{"formula": "O6 Sn1 Sr2 Zr1", "sg": "I4/m", "case": "+0.75% biaxial strain parallel to (001)", "xc": "rSCAN", "theoretical min. direct gap [eV]": 4.656}